Simulation summary

tetragonal intermetallic ZrMnPd₆ (P4/mmm, #123) by GGA-PBEsol -> calculated density 10.85 g cm⁻³, mean nearest-neighbour distance 2.747 Å, a-axis lattice constant 5.534 Å, unit cell dimension c 3.921 Å, average Zr-site bond length (12 nearest neighbors) 2.781 Å
tetragonal V₂Si (vanadium silicide) (I4/mcm, #140) by r²SCAN -> calculated density 5.483 g cm⁻³, mean nearest-neighbour distance 2.452 Å, a-axis lattice constant 5.716 Å, unit cell dimension c 4.819 Å, average V-site bond length (15 nearest neighbors) 2.821 Å; vs expt.: V2Si (phase not stated): density = 5.48 g/cm³ (288 to 298 K)
cubic NaBaCdSb (sodium barium cadmium antimonide) (F4̄3m, #216) by HSE -> calculated density 4.948 g cm⁻³, mean nearest-neighbour distance 3.503 Å, a-axis lattice constant 8.090 Å, average Cd-site bond length (8 nearest neighbors) 3.503 Å
cubic BaSrAgP (barium strontium silver phosphide) (F4̄3m, #216) by HSE -> calculated density 5.149 g cm⁻³, mean nearest-neighbour distance 3.365 Å, a-axis lattice constant 7.771 Å, average P-site bond length (8 nearest neighbors) 3.365 Å
NaHg2GaS4 (P1) by GGA-PBEsol -> calculated density 5.327 g cm⁻³, mean nearest-neighbour distance 2.378 Å, a-axis lattice constant 6.913 Å, cell parameter along the b axis 7.001 Å, unit cell dimension c 8.389 Å
C4F6 (R-3m), +3% biaxial strain in the (0001) plane by HSE06+D3 -> calculated density 1.824 g cm⁻³, mean nearest-neighbour distance 1.312 Å, shortest F–neighbor distance in the first coordination shell 1.342 Å, maximum distance from F to its first-shell neighbors 1.342 Å, lattice strain perpendicular to the (0001) planes -0.086 %
Rh3Al3Si (R-3m) by r²SCAN -> calculated density 6.867 g cm⁻³, mean nearest-neighbour distance 2.529 Å, a-axis lattice constant 8.239 Å, unit cell dimension c 5.156 Å, average Rh-site bond length (8 nearest neighbors) 2.541 Å
ScTaZn4 (P63mc) by r²SCAN -> calculated density 8.719 g cm⁻³, mean nearest-neighbour distance 2.646 Å, a-axis lattice constant 5.116 Å, unit cell dimension c 8.192 Å, average Ta-site bond length (16 nearest neighbors) 3.008 Å